C<sub>21</sub>H<sub>17</sub>NO (P2<sub>1</sub>, #4) by r²SCAN+rVV10 => formation energy -0.1 eV/atom
K<sub>2</sub>SnS<sub>2</sub>O<sub>8</sub> (R-3m, #166) by r²SCAN => formation energy -1.8 eV/atom
C22H12S2 (P1) by r²SCAN+rVV10 => formation energy 0.1 eV/atom
CuPbNaS<sub>2</sub> (P2/c, #13) by r²SCAN => formation energy -0.7 eV/atom
Ir<sub>3</sub>Ta<sub>2</sub>Ti (Cmmm, #65) by r²SCAN => formation energy -0.7 eV/atom
Np<sub>3</sub>CsO<sub>9</sub> (P6/mmm, #191) by r²SCAN => formation energy -3.0 eV/atom
CePdIn2 (Cmcm) by r²SCAN => formation energy -0.7 eV/atom
C13H15ClO (P-1) by r²SCAN+rVV10 => formation energy -0.1 eV/atom
Mo<sub>3</sub>SrBa<sub>4</sub>O<sub>12</sub> (Immm, #71) by r²SCAN+U => formation energy -2.7 eV/atom
Ag<sub>2</sub>NbHfGe<sub>4</sub> (P4mm, #99) by r²SCAN => formation energy -0.2 eV/atom
C<sub>6</sub>H<sub>15</sub>ClN<sub>2</sub>S (P-1, #2) by r²SCAN+rVV10 => formation energy -0.2 eV/atom
TlCdVF6 (Imma) by r²SCAN+U => formation energy -2.7 eV/atom
Rh<sub>9</sub>CrMg<sub>2</sub> (P4/mmm, #123) by r²SCAN => formation energy -0.2 eV/atom
SnCoKO<sub>4</sub> (P2/m, #10) by r²SCAN+U => formation energy -1.7 eV/atom
ZnNiZrMg (F-43m, #216) by r²SCAN => formation energy -0.3 eV/atom
IrRhRuV (Pmmm, #47) by r²SCAN => formation energy -0.4 eV/atom